Simulation summary

r2SCAN (on a learned potential's structures, which DFT didn't relax again where its forces were small, with any size correction from that potential's own relaxations) predicts that monoclinic barium orthotitanate has a migration energy Em of Cu_i along the easiest route of 1.102 eV. r2SCAN (on a learned potential's structures, which DFT didn't relax again where its forces were small, with any size correction from that potential's own relaxations) predicts that scheelite-type praseodymium arsenate (ion: Cu, by: interstitial, directions: 1) has a migration energy Em of Cu_i along the easiest route of 1.188 eV. r2SCAN (on a learned potential's structures, which DFT didn't relax again where its forces were small, with any size correction from that potential's own relaxations) predicts that gadolinium aluminum garnet (Gd3Al5O12) (ion: Cu, by: interstitial, directions: 1) has a migration energy Em of Cu_i along the easiest route of 0.351 eV. r2SCAN (on a learned potential's structures, which DFT didn't relax again where its forces were small, with any size correction from that potential's own relaxations) gives Ti3GeO8 in #10 (ion: Cu, by: interstitial, directions: 1) a migration energy Em of Cu_i along the easiest route of 0.134 eV. r2SCAN (on a learned potential's structures, which DFT didn't relax again where its forces were small, with any size correction from that potential's own relaxations) gives Y2O2(O2) in C2/m a migration energy Em of Cu_i along the easiest route of 1.231 eV. r2SCAN (on a learned potential's structures, which DFT didn't relax again where its forces were small, with any size correction from that potential's own relaxations) predicts that SrTi(BO3)2 in R-3 (ion: Cu, by: interstitial, directions: 1) has a migration energy Em of Cu_i along the easiest route of 0.08 eV. r2SCAN (on a learned potential's structures, which DFT didn't relax again where its forces were small, with any size correction from that potential's own relaxations) predicts that BaRu2O6 in #162 (remark: here with no correction for the supercell's size) has a migration energy Em of Cu_i along the easiest route of 0.39 eV. r2SCAN (on a learned potential's structures, which DFT didn't relax again where its forces were small, with any size correction from that potential's own relaxations) gives monoclinic indium vanadate in #12 a migration energy Em of Cu_i along the easiest route of 0.541 eV.